Q: What does r2SCAN+rVV10 give for a shorted capacitor of wurtzite Al0.67Sc0.33N (0001) on Ti-ended TiN(111) and under W(110) (8 cation planes thick, ordered alloy with zigzag chains of the rarer cation, rock-salt TiN and bcc W strained to fit the film, abrupt single-domain model, polarized toward the top interface, at the interface that the polarization points toward) (remark: not checked against measurements; the bottom electrode is strained by up to 5.6%)?
A: The N(film)–W(electrode) contacts per unit interface area is 1.2 per nm², the min. contact length (film N to electrode W) is 2.73 Å, the average length of interfacial contacts between N atoms of the film and W atoms of the electrode is 2.73 Å, the Al(film)–W(electrode) contacts per unit interface area is 19.3 per nm², the min. contact length (film Al to electrode W) is 2.75 Å and the average length of interfacial contacts between Al atoms of the film and W atoms of the electrode is 3.03 Å.